* Sc₂SeTe₂, 2D slab: HSE06 calculated band gap 1.0 eV